{"compound": "ZnLiRbS2", "space_group": "C2/c, monoclinic", "method": "r²SCAN", "static dielectric constant": 8.8}
{"compound": "WLu2Y4O12", "space_group": "P-1, triclinic", "method": "r²SCAN", "static dielectric constant": 22.6}